Computed values

theta-aluminum oxide, V_Al, charge -2, spin 1/2, on the Al site with 4 O at a mean 1.77 Å, about Cs symmetry, nucleus: Al with 4 O at 1.75 to 1.77 Å, 4.31 Å from the atom with the most spin, mean of 2 alike
functional: DD-PBE0 on HSE06 geometries
net spin on the atom (in its Voronoi cell): 0.000 electrons